DFT results

Compound & Space group & System & Functional & Remark & Result \\
\hline
GaN(10-10), with one OH on each top Ga and one H on each top N, after replacing 4.1 OH per nm² by F & - & 0.99 nm² cell & r²SCAN+rVV10 & - & q_Ga from Bader analysis before modification, averaged over surface Ga that will bond to 1 added F 1.75 e; mean Bader charge of surface Ga bonded to 1 added F, after modification 1.80 e; ⟨d(Ga–N)⟩ of the intact back bonds before modification for surface Ga bonded to 1 of the added F atoms 1.946 Å; ⟨d(Ga–N)⟩ of the intact back bonds after modification for surface Ga bonded to 1 of the added F atoms 1.937 Å \\
diamond cubic Si & #227 & (Cr$_{i}$–Au$_{Si}$) defect complex, overall spin moment 3 μB when the defect charge is 0, 4 μB when it is -1 & DD-r²SCAN & - & (0/-) charge transition level above the VBM 1.02 eV; (0/-) charge transition level below the CBM 0.13 eV \\
reaction Hf(HN(CH3)2)Cp(NH)* → HfCp(NH)* + HN(CH3)2* on Hf/N-terminated HfN(100) & - & - & rev-vdW-DF2 & this method missed its lab check & E$_{TS}$ − E$_{IS}$, with the adsorbed reactant as initial state 0.15 eV \\
amorphous HfO$_{2}$ with 6.7 F atoms/nm² & - & C atom (bonded to H and 2 C) of intact adsorbed acetylacetone (enol), areal coverage of 0.84 per square nanometer & PBEsol ΔSCF on r²SCAN+rVV10 geometries & its lab check passed, but had no case like this; one small patch, and a learned potential made the glass; the surface is metastable, as it has a lower form & C 1s BE (vs. E$_{vac}$ of the adsorbate-free surface, one-point calibration to experiment) 290.98 eV \\